crystal, system, functional, remark, peak energy of the proposed reaction pathway with respect to the gaseous reactant [eV]
formation of 2 O* from surface-bound O2 on the (211) facet of Ir with CH2CHCH2 already adsorbed at an areal density of 1.8 nm⁻², A = 1.09 nm², r²SCAN+rVV10//rev-vdW-DF2, the same calculation in rev-vdW-DF2 missed its lab check on clean surfaces' barriers; any barrier to entering the layer is left out; no saddle was found on the path, -2.54
the reaction IrCl(CO)3* → Ir(CO)3* + Cl* on Si-terminated IrSi(011) (axes b < a < c) precovered with 7.6 Si per nm², 1.57 nm² cell, r²SCAN+rVV10//rev-vdW-DF2, "the same calculation in rev-vdW-DF2 missed its lab check on clean surfaces' barriers; no saddle, as the path falls straight to the products", -3.38
the reaction SiH3CH3* → SiH2CH3* + H* on Ni/Si-terminated NiSi(111) precovered with 1.9 (EtCp) per nm², 1.54 nm² cell, RPBE//rev-vdW-DF2, any barrier to entering the layer is left out; no saddle was found on the path; the top lies below the separated reactants or products, 0.41
Cl loss from Ta(CH3)3Cl2* to give Ta(CH3)3Cl* and Cl* on the Si-terminated (10-12) facet of TaSi2 already carrying 11.8 Si adatoms per nm², A = 1.53 nm², RPBE//rev-vdW-DF2, "no saddle, as the path falls straight to the products; the top lies below the separated reactants or products", 0.36
reaction Al(CH3CH(CH2)CH3)I2* → Al(CH3CH(CH2)CH3)I* + I* on Al-terminated D023-ZrAl3(110), -, optB88-vdW//rev-vdW-DF2, the same calculation in rev-vdW-DF2 missed its lab check; no saddle was found on the path; a reactant or product has no intact minimum, -2.29
dissociation of adsorbed HCOOH into adsorbed COOH and H on Ru(10-15) with 1.8 preadsorbed Cp ligands per nm², A = 1.69 nm², r²SCAN+rVV10//rev-vdW-DF2, "the same calculation in rev-vdW-DF2 missed its lab check on clean surfaces' barriers; any barrier to entering the layer is left out; no saddle, as the path falls straight to the products", -1.42
surface reaction AlCl3* → AlCl2* + Cl* on aluminum-terminated Al3Ta(110) precovered with 8.6 CH3/nm², A = 1.4 nm², rev-vdW-DF2, this method missed its lab check on clean surfaces' barriers; the layer has a lower arrangement that the search missed; any barrier to entering the layer is left out; no saddle was found on the path, 0.93